Calculated properties

- AlInP$_2$ (P$\bar{4}$m2, no. 115), nitrogen interstitial (N$_{\mathrm{i}}$): r²SCAN N–P nearest-neighbour bond length for charge +1 1.58 Å, N–P nearest-neighbour bond length for charge 0 1.67 Å, N–P nearest-neighbour bond length for charge -1 1.72 Å
- AlGa$_3$P$_4$ (P$\bar{4}$3m, no. 215), nitrogen interstitial (N$_{\mathrm{i}}$), alloy with ordered site occupancies: HSE06 N–P nearest-neighbour bond length for charge +2 1.64 Å, N–P nearest-neighbour bond length for charge +1 1.60 Å, N–P nearest-neighbour bond length for charge 0 1.64 Å, N–P nearest-neighbour bond length for charge -1 1.68 Å